r²SCAN on r²SCAN+rVV10 geometries run on hydroxyl-terminated α-Al2O3(0001) at a bridging OH coverage of 15.3 nm⁻², adsorbed product of the step O-HfCl3* + H2O → O-HfCl2(OH)* + HCl (earlier: HfCl4 binds at O-H and loses Cl as HCl), areal coverage of 0.73 per square nanometer (remark: the product may have lower forms) finished: change in the vacuum energy level from the adsorbate-free to the adsorbate-covered surface = 1.09 eV
r²SCAN on r²SCAN+rVV10 geometries run on α-cristobalite SiO2(101) with 4.9 single silanols per nm², adsorbed product of the step Ta-O-H* + Hf(NMe2)4 → Ta-O-Hf(NMe2)3* + HNMe2 (earlier: TaCl5 binds at O-H and loses Cl as HCl, then H2O replaces the grafted group's Cl with OH, releasing HCl (four times)), coverage 0.61 per nm² (remark: the product may have lower forms) finished: change in the vacuum energy level from the adsorbate-free to the adsorbate-covered surface = -0.55 eV